Comparing methods with experiment: density

K2Te (Fm-3m). Calculations give 2.75 g/cm³ with DFT-LDA, 2.494 g/cm³ with r²SCAN and 2.48 g/cm³ with HSE. Measurements give 2.52 g/cm³ (fluorite, pycnometric) and 2.51 g/cm³ (fluorite, X-ray).

Sc4Rh7Ge6 (Im-3m). Calculations give 8.12 g/cm³ with GGA-PBE and 8.28 g/cm³ with r²SCAN. In the lab it is 8.269 g/cm³ (U4Re7Si6 type, 293 K).

Os3Be17 (Im-3). Calculations give 6.64 g/cm³ with r²SCAN. Experiment gives 6.586 g/cm³ (X-ray density).

CaC2-type LuC2 (I4/mmm). Calculations give 8.67 g/cm³ with r²SCAN, 8.948 g/cm³ with GGA-PBEsol and 8.58 g/cm³ with GGA-PBE. In the lab it is 8.73 g/cm³ and 8.728 g/cm³ (X-ray).